r2SCAN+rVV10 gives the reaction Hf(NMe2)4 → HfC8H24N4(H)* (in which the surface's O-H bond parts, with what it took from the surface in brackets; Hf(NMe2)4 = tetrakis(dimethylamido)hafnium) at a full inhibitor layer of 1,2,4-triazole (bound by triazole + OH* → C2H2N3* + H2O; 4.2 per nm²) on OH-terminated amorphous HfO2 (6.7 OH nm⁻²) (1.19 nm² of surface per supercell) (remark: one patch of a glass that a learned potential made) a reacting N-H distance at the transition state of 1.48 Å and a reacting O-H distance at the transition state of 1.17 Å.